DFT results

At the PBEsol on HSE06 geometries level, a defect pair of a B atom occupying a Ga lattice site and interstitial F (B_Ga–F_i) in alpha-gallium(III) nitride (charge 0, spin 1/2, about Cs symmetry, nucleus: Ga with 4 N at 1.92 to 1.95 Å, 1.92 Å from the atom with the most spin) shows a ⁶⁹Ga quadrupolar coupling constant CQ of 24.4 MHz and a Voronoi spin population of the atom of 0.008 electrons.